orthorhombic Yb$_{2}$AgAuIn$_{4}$ (No. 38), uniaxial strain ε = -1.5% along [010] / HSE06 (remark: doubtful) / mean density of states in a window of roughly ±0.2 eV centred on E$_{F}$: 0.257 states/eV per atom
1T-TaS2 (P-3m1), -1.5% uniaxial strain along [11-20] / HSE06+D3(BJ) / mean density of states in a window of roughly ±0.2 eV centred on E$_{F}$: 0.384 states/eV per atom / avg. Fermi velocity v$_{F}$: 6.791 10⁵ m/s
tetragonal Mn$_{2}$InGe (No. 123) / r²SCAN (remark: doubtful: it relaxed to a cell whose proportions differ from the given one's by over 8%) / mean density of states in a window of roughly ±0.2 eV centred on E$_{F}$: 0.769 states/eV per atom / avg. Fermi velocity v$_{F}$: 4.129 10⁵ m/s / near-E$_{F}$ spin polarization: -42.51 % / largest local spin magnetic moment μ$_{spin}$: 3.795 μB
trigonal Mn$_{3}$Fe$_{2}$Ni (No. 156) / WC / mean density of states in a window of roughly ±0.2 eV centred on E$_{F}$: 1.576 states/eV per atom / near-E$_{F}$ spin polarization: -4.13 % / largest local spin magnetic moment μ$_{spin}$: 2.898 μB
Ba3Cd4Ge2 (C2/m) / LDA / mean density of states in a window of roughly ±0.2 eV centred on E$_{F}$: 0.504 states/eV per atom
Cr8Co (I4/mmm) / r²SCAN / mean density of states in a window of roughly ±0.2 eV centred on E$_{F}$: 0.784 states/eV per atom / near-E$_{F}$ spin polarization: 17.78 % / largest local spin magnetic moment μ$_{spin}$: 1.721 μB
tetragonal Au$_{2}$CdZn (No. 123) / PBEsol / mean density of states in a window of roughly ±0.2 eV centred on E$_{F}$: 0.241 states/eV per atom / avg. Fermi velocity v$_{F}$: 11.71 10⁵ m/s
tetragonal CoNi$_{4}$Ag$_{3}$ (No. 99) / WC / mean density of states in a window of roughly ±0.2 eV centred on E$_{F}$: 1.050 states/eV per atom / near-E$_{F}$ spin polarization: -67.01 % / largest local spin magnetic moment μ$_{spin}$: 1.797 μB
LaNiAs2 (P4/nmm), +2% biaxial strain in the (001) plane / r²SCAN / mean density of states in a window of roughly ±0.2 eV centred on E$_{F}$: 0.650 states/eV per atom / energy difference ΔE with respect to the unstrained lattice: 1.906 meV per atom / average in-plane normal stress (+ tensile, − compressive): 0.883 GPa
MgBi2O6 (C2/m) / PBEsol (remark: doubtful: the average over energy may be far from the value at the Fermi level itself, and can even change the other way) / mean density of states in a window of roughly ±0.2 eV centred on E$_{F}$: 0.323 states/eV per atom
tetragonal AgCu$_{2}$Cl$_{4}$ (No. 111) / WC (remark: doubtful: the average over energy may be far from the value at the Fermi level itself, and can even change the other way) / mean density of states in a window of roughly ±0.2 eV centred on E$_{F}$: 1.101 states/eV per atom
hexagonal zirconium dialuminide (No. 180), with the lattice vectors of ZrSi$_{2}$ / r²SCAN+SOC / mean density of states in a window of roughly ±0.2 eV centred on E$_{F}$: 1.173 states/eV per atom
cubic NCl (No. 216) / r²SCAN+rVV10 / mean density of states in a window of roughly ±0.2 eV centred on E$_{F}$: 0.963 states/eV per atom / avg. Fermi velocity v$_{F}$: 3.705 10⁵ m/s / ΔE (vs. P$\bar{1}$ phase): 2842 meV per atom
monoclinic Ti$_{4}$Si$_{2}$SnPb (No. 10) / PBEsol / mean density of states in a window of roughly ±0.2 eV centred on E$_{F}$: 0.579 states/eV per atom / Voigt–Reuss–Hill shear modulus: 35.36 GPa / E$_{Hill}$: 94.85 GPa / Poisson's ratio (Voigt–Reuss–Hill average): 0.341 / polycrystalline longitudinal sound velocity: 4.779 km s⁻¹ / transverse wave speed c$_{T}$ in a polycrystalline solid: 2.345 km s⁻¹
rhombohedral Mg$_{4}$Pt$_{2}$Ag (No. 166), -2.4% isotropic strain within the (0001) plane / r²SCAN / mean density of states in a window of roughly ±0.2 eV centred on E$_{F}$: 0.345 states/eV per atom / average in-plane normal stress (+ tensile, − compressive): -3.791 GPa
tetragonal Mg$_{3}$NiAu$_{2}$ (No. 123) / LAK / mean density of states in a window of roughly ±0.2 eV centred on E$_{F}$: 0.346 states/eV per atom
FeCo2PtNi4 (Pmmm) / BLYP / mean density of states in a window of roughly ±0.2 eV centred on E$_{F}$: 1.073 states/eV per atom / near-E$_{F}$ spin polarization: -69.27 % / largest local spin magnetic moment μ$_{spin}$: 2.761 μB
tetragonal Sc$_{2}$Cd (No. 139) / r²SCAN / mean density of states in a window of roughly ±0.2 eV centred on E$_{F}$: 1.419 states/eV per atom / avg. Fermi velocity v$_{F}$: 2.619 10⁵ m/s
monoclinic Au$_{3}$Ni$_{4}$In$_{2}$ (No. 12), +1% isotropic strain within the (001) plane / HSE06 / mean density of states in a window of roughly ±0.2 eV centred on E$_{F}$: 0.296 states/eV per atom / energy difference ΔE with respect to the unstrained lattice: 2.505 meV per atom / average in-plane normal stress (+ tensile, − compressive): 2.607 GPa
PbSiGe2 (Amm2), +1.6% uniaxial strain along [100], other dimensions held / r²SCAN / mean density of states in a window of roughly ±0.2 eV centred on E$_{F}$: 0.057 states/eV per atom / energy difference ΔE with respect to the unstrained lattice: 2.072 meV per atom / uniaxial stress (tension positive): 1.673 GPa
Al5N3PAs (R3m), on the lattice of Ga5N3PAs / rMS-RPBEl (remark: doubtful) / mean density of states in a window of roughly ±0.2 eV centred on E$_{F}$: 0.077 states/eV per atom
monoclinic PtS$_{2}$F$_{2}$ (No. 12) / rev-vdW-DF2 / mean density of states in a window of roughly ±0.2 eV centred on E$_{F}$: 0.469 states/eV per atom
tetragonal Hf$_{5}$RhRu$_{4}$ (No. 123), +1% isotropic strain within the (001) plane / mBEEF (remark: doubtful) / mean density of states in a window of roughly ±0.2 eV centred on E$_{F}$: 0.334 states/eV per atom
orthorhombic NbPd$_{2}$ (No. 71), +1.2% isotropic strain within the (001) plane / LDA / mean density of states in a window of roughly ±0.2 eV centred on E$_{F}$: 0.641 states/eV per atom / avg. Fermi velocity v$_{F}$: 5.250 10⁵ m/s